DFT results

At the DFT-HSE06 level, 3R-CuInO₂ (+1.12% shear strain between [0001] and [11-20]) shows an average nearest-neighbor distance of 1.924 Å, a distance from oxygen to the closest atom in its first coordination shell of 1.838 Å and a distance from O to its farthest first-shell neighbor of 1.838 Å. According to HISS, CuNiPdSi₃Y₃ (P-6, no. 174) (+2.4% biaxial strain in the (0001) plane, other dimensions held) has a theoretical E_g of 0.00 eV. At the rev-vdW-DF2 level, RuRh2Al3 (P-3m1) (on the lattice of RuNi2Al3) shows an electronic density of states near the Fermi level (within about 0.2 eV) of 0.179 states/eV per atom. According to DFT-PBEsol, AgGaS₃Zn (Cm, no. 8) has an average volume per atom of 20.4 Å³/atom. At the DFT-PBEsol level, Au₉InSn₂ (P-6m2, no. 187) (+3% biaxial strain in the (0001) plane, other dimensions held) shows a theoretical E_g of 0.00 eV. At the DFT-r2SCAN level, CsKSeTe (P3m1, no. 156) (+2.4% uniaxial strain along [11-20]) shows a theoretical E_g of 0.91 eV. According to DFT-PBEsol, HfNi₄Zn (F-43m, no. 216) has an electronic density of states near the Fermi level (within about 0.2 eV) of 0.681 states/eV per atom. According to DFT-PBEsol, Mg₂NSc (R-3m, no. 166) (on the lattice of Mg2InN) has a C44 of 20.12 GPa, a Poisson's ratio (Hill) of 0.319, a polycrystalline longitudinal sound velocity of 6.409 km s⁻¹, a polycrystalline transverse sound velocity of 3.304 km s⁻¹ and a Debye temperature Θ_D from the average sound velocity of 429.9 K.